- triclinic Bi<sub>2</sub>Cs<sub>2</sub>O<sub>5</sub> (P1): HSE06 magnetic moment 0.00 μB per atom
- Heusler Co<sub>2</sub>GaMn (Fm-3m), j: 0.35, double counting: fixed, bands: r2scan, kelvin: 600: r2SCAN+DMFT at 600 K with J = 0.35 eV and a fixed double counting relative change in resistivity for a tenfold reduction in the assumed scattering rate 20 %, thermoelectric power factor S²σ of the paramagnetic phase at 600 K from DMFT 3.5 μW/(cm K²), electronic thermal conductivity κ<sub>e</sub> in the paramagnetic state at 600 K from DMFT 10.2 W/(m K)